Relaxed structures from a DFT study of these cases:
- an O vacancy with added H near the interface of amorphous HfO2 on amorphous InGaZnO4
- an O vacancy near the interface of amorphous HfO2 on amorphous InGaZnO4

They can include metastable forms and reference structures, such as a clean host or a free molecule. Learned potentials proposed many of the starting structures, and made any amorphous part.

A periodic cell (Ga20HHf40In20O159Zn20, charge +3), relaxed in HSE06:
260
Lattice="11 0 0 0 11 0 0 0 26.3517" pbc="T T T"
O 7.879 1.028 0.067
O 6.08 8.389 0.112
In 1.743 9.299 0.259
O 4.396 5.725 0.432
O 5.22 0.057 0.468
Ga 0.884 4.358 0.731
O 3.459 8.269 0.683
O 10.364 5.587 0.802
In 9.489 2.155 0.898
Zn 5.265 2.002 1.008
O 0.217 7.948 1.128
O 7.688 9.763 1.524
Zn 7.001 7.507 1.615
O 7.227 5.435 1.662
In 4.856 9.557 1.83
In 1.91 1.038 1.913
In 9.724 9.515 1.869
O 0.759 10.292 1.857
O 0.906 2.909 2.048
O 1.86 5.433 1.956
Zn 7.295 0.569 2.081
O 3.685 2.132 2.19
Ga 9.044 5.511 2.187
In 3.682 6.594 2.223
O 8.806 7.438 2.333
O 6.662 2.406 2.375
Ga 0.699 6.808 2.507
O 9.28 3.675 2.62
O 9.26 0.9 2.677
Zn 2.887 3.755 2.834
Zn 6.231 4.209 2.826
O 5.391 7.75 2.8
O 3.228 10.457 2.815
O 2.022 7.853 3.173
O 4.523 4.802 3.374
O 5.881 10.839 3.404
Ga 1.642 9.652 3.546
O 10.493 5.93 3.619
Zn 4.273 0.949 3.694
Zn 8.182 2.478 3.843
In 0.125 3.86 3.805
O 10.333 9.286 3.93
O 1.241 0.64 4.087
In 9.135 7.584 4.517
In 10.216 0.372 4.569
O 2.013 4.067 4.601
O 7.666 5.984 4.601
In 5.856 7.188 4.777
Ga 6.876 10.366 4.841
O 3.77 6.757 4.86
O 7.329 8.646 5.016
O 6.832 3.252 5.093
O 10.218 2.625 5.174
O 8.219 0.621 5.277
O 3.797 1.733 5.396
In 3.808 4.703 5.406
O 2.114 9.49 5.384
Ga 3.013 8.006 5.91
Ga 7.276 4.805 5.961
In 2.066 0.632 6.055
Zn 5.522 2.093 6.058
O 6.005 0.043 6.334
O 5.622 5.563 6.363
O 9.92 7.502 6.474
O 10.988 10.729 6.475
O 4.71 8.437 6.67
Zn 0.41 8.794 6.69
Ga 10.651 3.01 6.914
Ga 7.813 0.936 7.101
O 1.822 7.383 7.148
O 0.08 4.736 7.356
O 8.375 4.864 7.439
Zn 1.804 5.534 7.426
Ga 4.846 10.113 7.41
O 3.323 4.383 7.463
O 1.054 1.919 7.581
Ga 9.783 6.069 7.562
O 6.529 2.169 7.743
O 3.137 10.711 7.707
O 9.249 2.127 7.768
Zn 5.256 6.91 7.778
O 8.486 10.634 8.235
In 10.513 0.375 8.4
O 6.923 7.272 8.676
O 0.684 9.506 8.816
In 7.862 3.371 8.976
Ga 4.409 4.387 9.01
O 5.678 10.351 9.014
Zn 2.163 2.187 9.101
In 7.462 9.132 9.16
O 4.176 6.269 9.307
O 10.212 6.68 9.312
Ga 2.452 9.971 9.289
Zn 5.591 1.3 9.367
O 4.038 2.636 9.515
O 6.169 4.503 9.635
Ga 10.905 8.325 10
O 3.679 8.859 10.11
O 2.284 0.475 10.286
O 7.334 1.762 10.321
O 10.317 1.008 10.351
O 9.123 3.929 10.549
In 6.336 6.436 10.505
O 9.288 9.139 10.519
Ga 9.56 5.688 10.747
Ga 3.175 7.13 10.727
O 1.599 2.802 10.942
O 1.352 7.834 11.044
In 8.575 0.29 11.063
O 6.61 8.924 11.111
Ga 4.975 9.846 11.179
O 2.869 5.341 11.347
O 5.133 0.701 11.351
O 8.146 6.519 11.488
Zn 0.8 0.709 11.596
In 3.456 1.886 11.597
Ga 1.429 4.359 11.801
Zn 6.264 2.391 11.868
O 10.87 5.276 11.961
O 4.88 6.696 12.012
In 9.53 3.106 12.441
O 4.721 3.42 12.439
In 8.446 8.447 12.399
O 0.397 10.046 12.538
Ga 4.13 5.131 12.736
O 4.229 9.385 12.8
Ga 0.978 8.381 12.939
O 8.354 10.643 12.978
O 7.709 2.289 13.11
O 10.851 1.726 13.234
O 2.639 1.037 13.321
O 10.265 7.607 13.356
O 1.854 6.808 13.489
Zn 5.407 8.02 13.472
O 1.428 4.024 13.63
H 7.026 3.909 13.775
Zn 10.319 10.825 13.88
O 7.228 8.076 13.96
O 9.599 4.335 14.094
Hf 0.024 5.805 14.055
Zn 3.217 10.321 14.126
Hf 1.539 2.204 14.52
O 6.855 4.575 14.461
O 3.985 5.372 14.571
Hf 7.562 0.971 14.733
O 1.766 8.93 14.804
O 5.807 2.264 15.349
Hf 2.773 7.172 15.312
O 4.642 7.916 15.285
O 9.18 0 15.434
Zn 8.271 7.586 15.365
O 0.837 0.397 15.611
O 3.229 2.61 15.732
Hf 5.139 4.13 15.671
O 9.58 6.246 15.681
O 8.589 2.395 15.825
Hf 8.516 4.403 15.825
O 1.203 5.843 15.79
O 6.326 10.824 15.814
O 3.786 10.462 16
O 0.601 2.854 16.262
Hf 5.483 9.168 16.633
Hf 4.687 1.13 16.672
Hf 10.196 1.319 16.661
O 6.785 5.096 16.836
Hf 1.155 9.68 16.791
O 7.375 8.237 16.951
O 2.408 8.01 17.16
O 10.598 8.198 17.152
Hf 10.98 6.193 17.357
Hf 2.185 3.333 17.517
O 4.311 4.154 17.503
O 9.767 4.524 17.472
O 10.454 10.641 17.825
O 4.964 7.607 17.988
O 5.973 1.635 18.127
O 3.44 1.894 18.246
Hf 8.959 8.916 18.248
Hf 6.502 6.439 18.333
O 2.15 10.356 18.344
O 9.448 1.97 18.414
O 1.59 5.106 18.38
O 4.996 10.162 18.393
O 7.929 10.543 18.691
O 1.075 2.382 18.912
Hf 3.413 8.655 19.052
O 8.139 7.235 19.197
Hf 5.146 3.208 19.266
Hf 10.197 3.661 19.349
O 10.539 6.118 19.359
O 5.716 5.266 19.655
Hf 6.338 0.364 19.847
Hf 9.651 0.437 19.771
Hf 2.519 0.849 19.798
O 1.609 7.891 19.766
O 9.927 9.176 19.993
O 8.631 4.626 20.228
O 6.803 2.538 20.273
O 4.549 1.356 20.432
Hf 1.36 5.906 20.352
O 4.218 7.619 20.639
O 3.034 10.001 20.636
O 0.541 0.221 20.653
O 4.024 3.86 20.802
O 9.761 2.246 20.855
O 0.459 4.163 20.911
Hf 9.219 6.478 20.936
O 8.098 0.266 21.064
Hf 0.703 9.18 21.15
O 6.015 9.893 21.417
O 2.294 1.99 21.514
Hf 4.621 5.737 21.622
O 0.1 7.028 21.725
Hf 7.673 3.566 21.77
O 8.009 7.765 21.879
Hf 0.429 2.284 22.003
O 2.52 5.973 21.974
O 6.522 5.227 22.169
Hf 4.202 9.224 22.268
Hf 4.156 2.361 22.384
Hf 7.924 9.736 22.413
O 2.077 8.701 22.603
O 10.111 9.557 22.599
O 8.916 5.369 22.715
O 4.077 0.226 22.859
O 6.219 2.5 22.91
O 5.099 7.36 23.064
O 4.163 4.315 23.226
O 8.783 2.826 23.332
O 0.613 0.821 23.514
Hf 7.22 6.687 23.525
Hf 1.548 6.965 23.467
O 0.468 3.407 23.636
O 8.515 0.048 24.045
O 7.222 8.73 24.088
O 3.304 2.118 24.345
Hf 9.709 4.385 24.413
Hf 10.402 10.418 24.438
O 0.091 6.02 24.544
O 3.991 9.245 24.496
O 6.134 0.309 24.568
Hf 7.323 1.983 24.589
O 2.963 6.351 24.703
Hf 4.145 0.22 24.884
O 5.904 5.831 24.876
O 0.632 8.62 24.912
Hf 1.231 2.036 25.078
O 8.552 6.299 25.105
Hf 4.002 4.352 25.2
Hf 4.601 7.415 25.34
O 8.251 3.581 25.659
O 5.576 3.088 25.766
Hf 10.172 7.263 25.84
Hf 7.277 10.009 25.785
O 9.298 9.199 25.889
O 10.798 0.774 25.973
O 10.753 3.293 25.994
O 2.265 3.698 26.029
O 2.392 0.36 26.128
Zn 6.829 4.789 26.241

A periodic cell (Ga20HHf40In20O159Zn20, charge +1), relaxed in HSE06:
260
Lattice="11 0 0 0 11 0 0 0 26.3517" pbc="T T T"
O 7.802 1.047 0.025
O 6.028 8.4 0.115
In 1.69 9.308 0.242
O 5.136 0.071 0.443
O 4.339 5.727 0.433
Ga 0.851 4.333 0.72
O 3.413 8.28 0.662
In 9.437 2.187 0.862
O 10.359 5.601 0.894
Zn 5.219 2.009 1.001
O 0.195 7.972 1.113
O 7.643 9.792 1.505
Zn 6.99 7.556 1.634
O 7.182 5.462 1.734
In 4.821 9.575 1.816
O 0.742 10.302 1.849
In 1.871 1.049 1.926
In 9.698 9.591 1.879
O 0.806 2.877 2.004
O 1.837 5.393 1.96
Zn 7.26 0.595 2.079
O 3.648 2.153 2.197
In 3.633 6.615 2.216
O 6.627 2.438 2.318
Ga 8.994 5.538 2.28
O 8.809 7.493 2.31
Ga 0.654 6.785 2.464
O 9.26 0.884 2.613
O 9.242 3.681 2.648
O 5.345 7.775 2.782
O 3.205 10.452 2.818
Zn 2.953 3.782 2.903
Zn 6.193 4.217 2.949
O 1.982 7.84 3.132
O 5.862 10.866 3.407
O 4.489 4.927 3.459
O 10.47 5.949 3.637
Ga 1.636 9.633 3.587
Zn 4.233 0.937 3.71
Zn 8.154 2.465 3.823
In 0.129 3.879 3.785
O 10.327 9.349 3.934
O 1.259 0.625 4.087
O 7.693 6.05 4.514
In 9.145 7.655 4.531
In 10.234 0.433 4.603
O 2.019 4.05 4.594
In 5.825 7.22 4.739
Ga 6.867 10.423 4.86
O 6.783 3.359 4.961
O 3.722 6.896 4.987
O 7.308 8.691 4.968
O 8.206 0.735 5.2
O 10.314 2.66 5.206
O 3.792 1.717 5.404
O 2.112 9.475 5.443
In 3.637 4.899 5.552
Ga 7.318 4.864 5.88
Zn 5.497 2.184 6.047
In 2.072 0.648 6.097
Ga 3.054 8.081 6.176
O 5.685 5.654 6.312
O 6.052 0.121 6.363
O 10.011 7.555 6.437
O 0.045 10.818 6.495
O 4.79 8.557 6.75
Zn 0.448 8.865 6.755
Ga 10.761 3.112 6.943
Ga 7.844 1.028 7.087
O 8.48 4.918 7.295
O 0.234 4.818 7.417
O 1.879 7.503 7.439
Ga 9.9 6.111 7.523
Ga 4.946 10.217 7.518
O 6.58 2.312 7.633
O 3.347 4.547 7.592
O 1.113 1.974 7.654
O 9.329 2.182 7.721
Zn 5.616 7.048 7.699
O 3.217 10.811 7.752
O 8.599 10.606 7.983
Zn 1.847 5.711 8.248
In 10.484 0.472 8.452
O 7.253 7.419 8.624
In 7.9 3.468 8.895
O 0.708 9.666 8.856
Zn 2.279 2.377 9.098
Ga 4.518 4.54 9.062
O 5.817 10.445 9.101
In 7.664 9.308 9.233
O 4.572 6.482 9.257
O 10.389 6.76 9.273
Ga 2.481 10.113 9.313
O 4.141 2.749 9.548
Zn 5.718 1.472 9.567
O 6.3 4.614 9.626
O 7.565 1.71 10.018
Ga 0.006 8.395 10.004
O 9.464 4.019 10.118
O 3.729 8.994 10.077
O 2.37 5.69 10.251
O 2.237 0.583 10.367
In 6.437 6.622 10.415
O 10.33 1.02 10.491
O 9.389 9.105 10.541
Ga 3.332 7.232 10.601
Ga 9.787 5.716 10.681
O 1.686 3.108 10.886
O 1.43 8.122 11.14
O 6.659 8.806 11.105
Ga 5.095 9.925 11.098
O 5.156 0.755 11.365
In 10.71 2.969 11.387
In 8.447 0.814 11.534
O 8.278 6.389 11.466
In 3.537 1.991 11.624
Zn 0.851 0.259 11.702
Ga 2.047 4.769 11.876
O 0.025 5.137 11.907
O 4.76 6.742 11.93
O 3.783 4.013 12.211
In 8.614 8.477 12.394
O 4.47 9.473 12.788
O 0.141 9.896 12.801
Ga 5.107 5.082 12.86
O 10.689 1.637 13.024
Ga 0.988 8.249 12.971
O 7.726 2.143 13.073
Zn 7.591 5.438 13.148
O 8.233 10.497 13.084
O 2.506 1.009 13.22
H 8.252 2.92 13.326
O 1.99 6.459 13.294
O 10.354 7.38 13.37
Zn 5.563 8.069 13.43
O 1.279 3.897 13.568
O 7.396 7.482 13.755
O 9.185 4.638 14.029
Hf 0.051 5.566 14.038
Zn 3.327 10.33 13.982
Zn 10.026 10.903 14.01
Hf 1.236 2.106 14.367
O 1.965 8.668 14.588
O 4.381 5.354 14.702
Hf 7.151 1.171 14.84
O 5.26 2.241 15.103
Hf 3.013 6.874 15.111
O 4.731 8.056 15.261
Zn 8.318 7.143 15.408
O 0.6 0.202 15.528
O 8.858 0.49 15.57
Hf 5.8 4.178 15.595
O 10.739 2.801 15.713
O 7.591 2.965 15.654
O 1.47 5.629 15.765
O 5.926 10.844 15.77
O 2.606 2.489 15.876
O 9.977 6.131 15.934
O 3.288 10.6 15.915
O 7.181 5.593 16.051
Hf 9.091 4.262 16.197
Hf 1.487 9.588 16.505
Hf 4.297 1.214 16.557
O 7.657 8.48 16.647
Hf 5.733 9.016 16.718
Hf 10.268 1.135 16.858
O 2.454 7.725 17.032
O 10.819 8.31 17.096
O 5.248 4.218 17.432
Hf 1.709 3.382 17.453
Hf 0.57 6.444 17.453
O 10.819 4.315 17.565
O 5.191 7.369 17.903
O 5.647 1.417 18.035
O 8.258 4.537 18.009
O 10.257 10.55 18.049
Hf 9.028 8.824 18.186
O 2.206 10.216 18.225
O 0.846 1.812 18.298
O 9.188 2.017 18.317
O 3.278 2.28 18.319
Hf 6.647 5.945 18.252
O 2.052 5.169 18.511
O 4.97 9.862 18.468
O 7.823 10.363 18.748
O 8.044 7.174 19.04
Hf 3.481 8.422 18.994
Hf 5.055 3.118 19.219
Hf 9.747 3.842 19.302
O 10.516 6.036 19.291
O 1.552 7.72 19.585
Hf 9.426 0.5 19.742
Hf 2.397 0.738 19.659
Hf 6.157 0.186 19.793
O 5.741 5.133 19.789
O 9.881 8.713 20.044
O 6.701 2.392 20.162
O 4.387 1.2 20.353
Hf 1.326 5.738 20.376
O 2.857 9.861 20.55
O 0.349 0.149 20.556
O 0.434 3.95 20.619
O 8.534 4.795 20.551
O 4.143 7.505 20.623
O 9.551 2.284 20.805
O 3.997 3.766 20.83
Hf 9.189 6.725 20.882
Hf 0.684 9.071 21.028
O 7.947 0.217 21.063
O 2.136 1.91 21.336
O 5.865 9.845 21.409
Hf 7.438 3.471 21.71
Hf 4.583 5.64 21.655
O 0.115 6.969 21.716
O 7.787 7.793 21.82
Hf 0.282 2.226 21.891
O 2.46 5.884 22.004
Hf 4.001 2.268 22.328
O 6.448 5.138 22.315
Hf 4.082 9.16 22.253
Hf 7.805 9.732 22.43
O 9.993 9.51 22.547
O 1.988 8.647 22.562
O 3.942 0.153 22.816
O 6.037 2.381 22.836
O 8.925 5.679 22.865
O 5.006 7.339 23.06
O 4.07 4.247 23.239
O 8.553 2.927 23.3
O 0.506 0.805 23.432
O 0.3 3.386 23.506
Hf 7.197 6.678 23.536
Hf 1.468 6.932 23.477
O 8.445 0.022 24.03
O 7.168 8.703 24.114
O 3.138 2.03 24.244
Hf 9.605 4.423 24.367
Hf 10.33 10.38 24.375
O 6.052 0.278 24.534
O 3.895 9.226 24.479
Hf 7.141 2.03 24.615
O 0.036 6.003 24.608
O 2.911 6.341 24.702
Hf 4.053 0.2 24.856
O 5.845 5.825 24.889
O 0.573 8.601 24.887
Hf 1.125 2.031 25.003
Hf 3.962 4.369 25.206
O 8.444 6.286 25.271
Hf 4.548 7.42 25.337
O 5.476 2.998 25.673
O 8.178 3.586 25.671
Hf 7.236 10.021 25.775
O 10.715 0.782 25.896
O 10.695 3.333 25.936
Hf 10.112 7.258 25.893
O 9.254 9.204 25.88
O 2.213 3.672 25.973
O 2.318 0.366 26.103
Zn 6.922 4.961 26.259

A periodic cell (Ga20HHf40In20O159Zn20, charge +2, net moment 1 μB), relaxed in HSE06:
260
Lattice="11 0 0 0 11 0 0 0 26.3517" pbc="T T T"
O 7.801 1.047 0.026
O 6.018 8.407 0.125
In 1.682 9.314 0.253
O 5.13 0.075 0.446
O 4.337 5.723 0.435
Ga 0.848 4.342 0.725
O 3.401 8.279 0.666
In 9.425 2.194 0.857
O 10.353 5.607 0.877
Zn 5.211 2.013 1.004
O 0.178 7.976 1.129
O 7.634 9.796 1.513
Zn 6.961 7.534 1.635
O 7.164 5.452 1.732
In 4.813 9.576 1.819
In 1.863 1.052 1.925
In 9.684 9.586 1.883
O 0.73 10.305 1.859
O 0.818 2.889 2.015
O 1.818 5.401 1.98
Zn 7.25 0.597 2.087
O 3.641 2.156 2.205
Ga 8.987 5.535 2.238
In 3.617 6.609 2.206
O 6.624 2.442 2.31
O 8.776 7.48 2.322
Ga 0.641 6.799 2.487
O 9.249 0.897 2.62
O 9.239 3.687 2.618
O 5.316 7.769 2.791
O 3.195 10.455 2.819
Zn 2.934 3.78 2.918
Zn 6.173 4.21 2.954
O 1.976 7.843 3.155
O 5.843 10.868 3.409
O 4.471 4.924 3.476
O 10.442 5.949 3.636
Ga 1.633 9.64 3.588
Zn 4.216 0.942 3.713
Zn 8.165 2.47 3.811
In 0.11 3.887 3.775
O 10.29 9.339 3.94
O 1.243 0.619 4.095
In 9.095 7.646 4.528
In 10.213 0.421 4.593
O 1.993 4.03 4.621
O 7.615 6.053 4.566
In 5.78 7.195 4.744
O 6.773 3.341 4.941
Ga 6.838 10.408 4.862
O 3.7 6.857 5.035
O 7.26 8.674 4.985
O 8.184 0.711 5.201
O 10.249 2.666 5.171
O 3.769 1.728 5.414
O 2.1 9.477 5.452
In 3.607 4.855 5.582
Ga 7.262 4.832 5.899
Zn 5.498 2.161 6.011
In 2.056 0.636 6.103
Ga 3.024 8.075 6.18
O 6.014 0.111 6.363
O 5.608 5.554 6.392
O 9.983 7.548 6.431
O 0.024 10.822 6.496
Zn 0.408 8.87 6.741
O 4.756 8.541 6.766
Ga 10.721 3.101 6.9
Ga 7.829 1.017 7.073
O 8.458 4.904 7.289
O 0.213 4.801 7.399
O 1.846 7.51 7.443
Ga 9.878 6.096 7.499
Ga 4.91 10.206 7.521
O 1.094 1.991 7.606
O 6.575 2.322 7.6
O 9.32 2.166 7.714
O 3.251 4.47 7.684
Zn 5.598 7.043 7.695
O 3.192 10.819 7.798
O 8.583 10.599 7.971
Zn 1.782 5.763 8.263
In 10.465 0.461 8.451
O 7.244 7.412 8.6
Zn 2.35 2.822 8.754
O 0.678 9.642 8.839
In 7.907 3.462 8.871
Ga 4.59 4.525 9.066
O 5.809 10.414 9.091
In 7.663 9.3 9.22
O 4.577 6.442 9.273
O 10.416 6.709 9.262
Ga 2.441 10.103 9.346
Zn 5.681 1.442 9.5
O 4.152 2.729 9.49
O 6.342 4.615 9.661
O 7.504 1.724 9.969
Ga 10.998 8.356 9.98
O 9.474 3.967 10.114
O 3.728 8.963 10.057
O 2.296 5.766 10.253
In 6.485 6.633 10.406
O 10.193 0.944 10.508
O 9.379 9.058 10.507
O 2.116 0.39 10.57
Ga 3.348 7.23 10.586
O 1.668 3.098 10.685
Ga 9.823 5.658 10.671
O 6.677 8.799 11.109
Ga 5.1 9.904 11.073
O 1.381 8.186 11.188
O 5.13 0.736 11.312
In 10.732 2.856 11.318
O 8.318 6.371 11.44
In 3.41 1.873 11.478
In 8.265 0.896 11.557
Zn 0.615 0.06 11.697
Ga 1.994 4.688 11.76
O 0.046 5.052 11.902
O 4.812 6.729 11.936
O 3.747 3.961 12.059
In 8.75 8.604 12.436
Ga 4.861 5.109 12.849
O 4.5 9.437 12.772
O 10.822 9.737 12.859
O 10.796 1.563 13
Ga 0.946 8.19 13.012
O 7.729 2.276 13.096
O 8.097 10.622 13.145
Zn 7.918 5.632 13.199
O 2.636 1.02 13.283
O 2.015 6.449 13.332
H 8.319 3.001 13.376
O 10.363 7.234 13.384
Zn 5.657 8.11 13.434
O 1.373 3.839 13.508
O 7.503 7.534 13.75
O 9.253 4.545 14.032
Zn 3.413 10.337 13.983
Hf 0.153 5.466 14.059
Zn 9.993 10.987 14.071
Hf 1.332 2.063 14.367
O 1.95 8.673 14.576
O 4.45 5.33 14.663
Hf 7.175 1.144 14.822
O 5.298 2.228 15.109
Hf 3.03 6.91 15.126
O 4.769 8.037 15.242
O 0.631 0.213 15.517
Zn 8.411 7.168 15.456
O 8.884 0.526 15.607
Hf 5.864 4.138 15.629
O 10.813 2.825 15.7
O 7.62 2.946 15.678
O 1.549 5.573 15.795
O 5.952 10.832 15.764
O 2.664 2.491 15.886
O 7.252 5.575 15.947
O 10.041 6.099 15.919
O 3.321 10.567 15.921
Hf 9.124 4.245 16.208
Hf 1.491 9.6 16.518
Hf 4.32 1.199 16.563
O 7.677 8.483 16.651
Hf 5.749 9.013 16.727
Hf 10.331 1.172 16.882
O 2.462 7.739 17.015
O 10.823 8.305 17.092
Hf 1.743 3.412 17.441
O 5.296 4.246 17.442
Hf 0.587 6.44 17.462
O 10.84 4.314 17.58
O 5.205 7.366 17.891
O 5.661 1.427 18.036
O 8.27 4.575 17.994
O 10.286 10.568 18.044
Hf 9.047 8.845 18.2
O 2.22 10.239 18.224
O 0.882 1.827 18.282
O 9.216 2.048 18.311
O 3.3 2.305 18.326
Hf 6.661 5.959 18.282
O 2.07 5.187 18.522
O 4.99 9.867 18.466
O 7.843 10.386 18.744
Hf 3.489 8.442 19.014
O 8.051 7.2 19.051
Hf 5.07 3.127 19.233
Hf 9.759 3.868 19.315
O 10.525 6.054 19.287
O 1.563 7.738 19.581
Hf 9.438 0.521 19.744
Hf 2.413 0.762 19.665
Hf 6.174 0.198 19.802
O 5.752 5.158 19.801
O 9.892 8.734 20.049
O 6.719 2.407 20.166
O 4.403 1.214 20.355
Hf 1.336 5.759 20.386
O 8.527 4.818 20.54
O 2.871 9.879 20.549
O 0.358 0.17 20.555
O 0.438 3.972 20.624
O 4.155 7.523 20.627
O 9.56 2.304 20.806
O 4.017 3.777 20.838
Hf 9.197 6.74 20.895
Hf 0.688 9.094 21.04
O 7.962 0.228 21.063
O 2.146 1.93 21.34
O 5.876 9.862 21.414
Hf 7.45 3.488 21.723
Hf 4.59 5.655 21.673
O 0.124 6.987 21.717
O 7.797 7.805 21.829
Hf 0.291 2.242 21.901
O 2.47 5.902 22.01
Hf 4.011 2.281 22.34
O 6.454 5.149 22.326
Hf 4.089 9.176 22.264
Hf 7.811 9.744 22.437
O 10.006 9.524 22.55
O 1.997 8.664 22.564
O 3.944 0.167 22.823
O 6.048 2.392 22.839
O 8.932 5.681 22.858
O 5.009 7.35 23.066
O 4.073 4.257 23.242
O 8.566 2.934 23.304
O 0.512 0.817 23.435
O 0.312 3.399 23.513
Hf 7.206 6.687 23.548
Hf 1.474 6.948 23.485
O 8.448 0.037 24.03
O 7.171 8.714 24.119
O 3.153 2.048 24.262
Hf 9.61 4.435 24.377
Hf 10.332 10.395 24.383
O 6.051 0.287 24.54
O 3.9 9.233 24.482
Hf 7.153 2.03 24.615
O 0.042 6.015 24.605
O 2.912 6.345 24.706
Hf 4.053 0.206 24.866
O 5.849 5.839 24.895
O 0.576 8.611 24.892
Hf 1.128 2.041 25.009
Hf 3.954 4.37 25.209
O 8.452 6.292 25.265
Hf 4.548 7.425 25.338
O 5.49 3.023 25.687
O 8.184 3.588 25.675
Hf 7.232 10.026 25.784
O 10.716 0.792 25.9
O 10.698 3.337 25.94
Hf 10.113 7.268 25.888
O 9.253 9.215 25.885
O 2.211 3.68 25.984
O 2.314 0.371 26.109
Zn 6.877 4.916 26.266
